With HSE06, we obtain for interstitial H near the a-HfO<sub>2</sub>/a-InGaZnO<sub>4</sub> interface (site in a-InGaZnO<sub>4</sub> at 1.9 Å from interface no. 1, coordinated by 1 O in the +1 state and by 1 O in the -1 state) (remark: one site in one model; the H stays a proton, with its electrons on the stack's own atoms; a charge may be bound only by the small cell; its depth differs with its charge; this method missed its lab check) a Hubbard U of the defect level, U_eff, with q = 0 as the middle charge state of -0.68 eV.

Calculations on a Si dangling bond (backed by three Si, a model of the Pb1 centre) with Sb in place of the Si near the interface of SiO<sub>2</sub> on (001) silicon (at a depth of 0.7 Å in the Si from interface 2) with HSE06 (remark: one site in one model; not checked against measurements) yield a passivation reaction energy (negative if exothermic) exchanging atoms with rhombohedral Sb and Si (Fermi level at mid-gap of Si) of -1.05 eV.

Calculations on Si3Ge (P-4m2) with Ga on 12.5% of the Ge sites (1.5×10²¹ cm⁻³) (ordered alloy, periodic array of neutral dopants, at the undoped r2SCAN lattice, no spin-orbit coupling) with HSE06 on r²SCAN geometries (remark: not checked against measurements) yield an E<sub>V</sub> − E<sub>F</sub> (undoped host with the same number of holes in jellium) of 0.434 eV.

With r²SCAN+rVV10, we obtain for bulk rock salt (Fm-3m) AlN (remark: not checked against measurements) a volume per cation of 16.36 Å³ and an E<sub>rel</sub> (ref. bulk WZ, P63mc) of 289.1 meV per cation.

Calculations on the etch step *AlCl + *OH + HF(g) + HF(g) → *AlCl-F + HF(g) + H2O(g) (HF turning OH into H2O, with a second HF as the proton's relay) on surface-chlorinated α-Al<sub>2</sub>O<sub>3</sub>(0001) with terminal Cl and bridging OH coverages of 5.1 and 5.1 nm⁻², respectively (1.37 nm² slab model) with transition-state theory on rev-vdW-DF2//r²SCAN+rVV10 (remark: not checked against measurements) yield a log10(k/s⁻¹) for barrier crossing from the adsorbed state at 25 °C of -7.6, a log10(k/s⁻¹) for barrier crossing from the adsorbed state at 250 °C of 0.8 and a log10(k/s⁻¹) for barrier crossing from the adsorbed state at 600 °C of 5.1.

Calculations on the reaction [Cu(H<sub>2</sub>O)<sub>4</sub>]⁺ + C<sub>2</sub>O<sub>4</sub>²⁻ ⇌ [Cu(C<sub>2</sub>O<sub>4</sub>)(H<sub>2</sub>O)]⁻ + 3 H<sub>2</sub>O in aqueous solution (ligand, in any protonation state: oxalate) with r²SCAN-D4/SMD//B3LYP-D4 with 12 explicit outer waters (remark: the same calculation in ωB97M-V/SMD missed its lab check; the method's mean absolute error on like measurements is 1.9 log units) yield a log stability constant (log₁₀ K) at 25 °C of 3.8.

With PBEsol on rescaled r²SCAN geometries, we obtain for N trapped at a vacancy of C in TaC in Fm-3m (remark: not checked against measurements) a log₁₀(N<sub>vac</sub>/N<sub>host</sub>) for a trapped N fraction of 0.5 at T = 100 °C of -70.7, a log₁₀(N<sub>vac</sub>/N<sub>host</sub>) for a trapped N fraction of 0.5 at T = 400 °C of -39.1 and a log₁₀(N<sub>vac</sub>/N<sub>host</sub>) for a trapped N fraction of 0.5 at T = 800 °C of -24.6.

With B2GP-PLYP-D3(BJ)//ωB97X-D3(BJ), we obtain for the fragmentation of an isolated AlH<sub>2</sub>(NCO) molecule into AlH<sub>2</sub>⁻ and NCO upon electron attachment (remark: not checked against measurements) a thermodynamic threshold (T = 0 K) of 4.51 eV.

Calculations on the gas-phase dissociative ionization e⁻ + Ti(NMe2)3 → Ti(NMe2)2⁺ + NMe2 + 2 e⁻ with r²SCAN-D4//ωB97X-D3(BJ) (remark: not checked against measurements) yield a thermodynamic threshold (T = 0 K) of 9.18 eV.

With ωB97M-V//ωB97X-D3(BJ), we obtain for gaseous [GaI3]2 (name: gallium triiodide dimer) an energy change of the cation on relaxation from the neutral geometry (with rearrangement) of -0.89 eV and a ΔE for anion relaxation from the neutral geometry to a rearranged structure of -1.02 eV.

With r²SCAN with HSE06 band edges, we obtain for a boron-on-oxygen substitution in polar orthorhombic HfO<sub>2</sub> in Pca2<sub>1</sub> (lattice site of multiplicity 4 and Wyckoff letter a, bonded to 3 Hf and 1 O, bond lengths averaging 2.21 Å) (remark: an unsure finite-size correction; the host's gap may be too narrow) a transition level (5+/3+) above E<sub>v</sub> of 3.39 eV and a transition level (5+/3+) below E<sub>c</sub> of 2.69 eV.

With B3LYP-D4/C-PCM, we obtain for the fourth transition state in the aqueous oxidation of the Ga-P bond of GaCl2(H2O)-PH2 (a cluster model of GaP) by H2O2 (3 further explicit waters, etchant at 1 mol/L, multistep oxidation; at this point: Ga-P breaks) a Ga-P bond distance (bond to the leaving group) of 3.259 Å and an unsigned wavenumber of the imaginary mode of 60 1/cm.

With r²SCAN on r²SCAN+rVV10 geometries, we obtain for a surface N atom (bonded to H and 2 Si; 0.3 Å below the adsorbate-free surface's top heavy atom) beside reacted H2S (split into SH (on Si) and H (on N)) on clean β-Si<sub>3</sub>N<sub>4</sub>(0001) surface (at a coverage of 0.67/nm²) (remark: the surface is metastable, as it has a lower form; other products may be lower) a Bader charge on N in the ground state of -1.98 e and a Q<sub>Bader</sub> of N (final state, incl. core-hole charge) of -1.56 e.

With PBE0-D3(BJ)//ωB97X-D3(BJ), we obtain for the gas-phase dissociative ionization e⁻ + Mo(OMe) → Mo⁺ + OCH3 + 2 e⁻ (remark: not checked against measurements) a thermodynamic threshold (T = 0 K) of 10.07 eV.

Calculations on a Ga atom (bonded to 4 O; 2.65 Å from the defect) at interstitial H (charge -1; as H on metal; nearest metals Ga at 1.5 Å, Ga at 2.7 Å, In at 2.8 Å, Ga at 3.0 Å and Ga at 3.0 Å) in amorphous In-Ga-Zn oxide (In:Ga:Zn = 1:2:1) with LAK on r²SCAN geometries (remark: such values missed their lab check; a learned potential made the glass; usually not the lowest form at this charge; includes a lasting rearrangement of the glass; the sign means little, as η is near 1) yield a quadrupole interaction constant C_Q of the ⁷¹Ga nucleus of -14.1 MHz.

With ωB97M-V/SMD//B3LYP-D4, we obtain for the aqueous cleavage of the Si-O bond of Si(OSiH3)3-OH (a cluster model of SiO2) by HF with H3PO4 (3 further explicit waters, etchant at 1 mol/L, its parts already together, associative path) (remark: this method missed its lab check) a gas-phase electronic contribution to ΔG‡ at 25 °C of -41.9 kJ mol⁻¹, an implicit solvation contribution to the free energy barrier at 25 °C of 25.1 kJ mol⁻¹, a ΔZPE‡ at 25 °C of 9.5 kJ mol⁻¹, a thermal contribution to the activation enthalpy (excluding zero-point energy) at 25 °C of -3.0 kJ mol⁻¹ and an entropic barrier −TΔS‡ at 25 °C of 64.8 kJ mol⁻¹.

Calculations on polar orthorhombic (Pca21) HfO<sub>2</sub> with Gd on 6.25% of the cation sites and Ta on 6.25% of the cation sites (stress-free, Hf<sub>28</sub>Gd<sub>2</sub>Ta<sub>2</sub>O<sub>64</sub> SQS supercell, one configuration) with r²SCAN+rVV10 (remark: not checked against measurements) yield a lattice constant a of 5.244 Å, a b-axis length of 5.037 Å and a unit-cell parameter c of 5.060 Å.

Calculations on an N dangling bond (backed by two Si) near the interface of Si3N4 on Si(001) (0.1 Å into the amorphous Si3N4 from interface 2) with HISS (remark: one site in one model; one charge is only metastable; the glass itself may hold the carrier; the same calculation in HSE06 missed its lab check) yield a (+1/0) charge transition level above the Si VBM of -0.63 eV.

With HSE06, we obtain for F on O's site in amorphous In-Ga-Zn oxide (In:Ga:Zn = 4:2:3) (at an O site originally bonded to Ga at 1.82 Å, Zn at 1.97 Å, Zn at 2.02 Å, In at 2.26 Å, Fermi level at the conduction band minimum, against ½F2 and ½O2) (remark: a learned potential made the glass; not checked against measurements; one site in one model) a formation energy in charge state +1 of -0.82 eV and a formation energy in charge state -1 of 1.00 eV.

With r²SCAN ΔSCF, we obtain for an O atom (neighbours Ga at 1.90 Å (which has 4 O), Ga at 1.96 Å (3 O), Ga at 1.99 Å (4 O); 2.03 Å from the defect) at an O vacancy (charge 0; the missing O was bonded to 2 Ga and 1 Zn; nearest metals Ga at 1.7 Å, Ga at 1.8 Å, Zn at 1.9 Å, Zn at 2.9 Å and Zn at 3.6 Å) in low-density non-crystalline InGaZnO<sub>4</sub> (mass density 5.24 g/cm³) (remark: not checked against measurements; a learned potential made the glass) a XPS chemical shift ΔE<sub>b</sub> of the O 1s level relative to its mean in the defect-free film of 0.47 eV.

With PBE0-D3(BJ)/SMD//B3LYP-D4, we obtain for the HF + GeH(OH)(SiH<sub>3</sub>)<sub>2</sub> reaction yielding GeHF(OH)(SiH<sub>3</sub>) + SiH<sub>4</sub> in water (solutes in molecular (undissociated) form, 1 M in pure water, implicit solvation only) (remark: checked against only a few measurements; the continuum hydrates HF too weakly) a reaction Gibbs energy Δ<sub>r</sub>G at 25 °C of -48.3 kJ mol⁻¹.

With LDA, we obtain for Ga-doped antipolar orthorhombic Pbca ZrO<sub>2</sub> with 6.25% Ga on the cation sites and 1.56% charge-compensating O vacancies on the O sites (stress-free, Zr<sub>30</sub>Ga<sub>2</sub>O<sub>63</sub> SQS supercell, one configuration) (remark: not checked against measurements) a ΔE relative to the polar Pca2_1 phase of 3.1 meV per formula unit.

With r²SCAN-D4//ωB97X-D3(BJ), we obtain for the gas-phase dissociative ionization e⁻ + Ru(allyl)Cl(CO) → RuCl(CO) + allyl⁺ + 2 e⁻ (remark: not checked against measurements; a ground state's spin is unsure) a thermodynamic threshold (T = 0 K) of 11.64 eV.

With r²SCAN + SOC + a Boltzmann size-effect model, we obtain for Cu3Au-type Mg<sub>3</sub>In (grain-boundary-free, perfectly rough surfaces (p = 0), orientationally averaged) (remark: not checked against measurements; its bulk resistivity comes from a calculation that missed its lab check) a resistivity at 295 K for a film thickness of 5 nm of 15.3 uOhm cm, a resistivity at 295 K for a film thickness of 10 nm of 11.1 uOhm cm, a resistivity at 295 K for a film thickness of 20 nm of 8.70 uOhm cm and a resistivity at 295 K for a film thickness of 50 nm of 7.23 uOhm cm.